First-principles data

Boltzmann transport in two models of scattering (r2SCAN's bands fitted to HSE06's, with spin-orbit coupling) gives Zr$_{2}$Ni$_{2}$InBi (No. 122) (temperature: 900, bands: hse06, doping: 19) a dual-sign Seebeck coefficient at 900 K of -127 uV/K.

Boltzmann transport in two models of scattering (r2SCAN's bands fitted to HSE06's, with spin-orbit coupling) predicts that Mg$_{3}$BiSb$_{5}$ (No. 24) (temperature: 900, bands: hse06, doping: 19) has a dual-sign Seebeck coefficient at 900 K of -253 uV/K.

Boltzmann transport in two models of scattering (r2SCAN's bands fitted to HSE06's, with spin-orbit coupling) gives ScSiTe$_{3}$ (No. 148) (temperature: 900, bands: hse06, doping: 19) a dual-sign Seebeck coefficient at 900 K of -39 uV/K.

Boltzmann transport in two models of scattering (r2SCAN's bands fitted to HSE06's, with spin-orbit coupling) gives ScGeSbTe$_{4}$ (No. 62) (temperature: 900, bands: hse06, doping: 19) a dual-sign Seebeck coefficient at 900 K of 0.0 uV/K.

Boltzmann transport in two models of scattering (r2SCAN's bands fitted to HSE06's, with spin-orbit coupling) predicts that Sn$_{2}$TeS (No. 31) (temperature: 900, bands: hse06, doping: 19) has a dual-sign Seebeck coefficient at 900 K of 346 uV/K.

Boltzmann transport in two models of scattering (r2SCAN's bands fitted to HSE06's, with spin-orbit coupling) gives Mg5Bi2Sb8 (I4122) (temperature: 900, bands: hse06, doping: 19) a dual-sign Seebeck coefficient at 900 K of -282 uV/K.

Boltzmann transport in two models of scattering (r2SCAN's bands fitted to HSE06's, with spin-orbit coupling) predicts that In$_{3}$S$_{2}$ (No. 12) (temperature: 900, bands: hse06, doping: 19) has a dual-sign Seebeck coefficient at 900 K of -2 uV/K.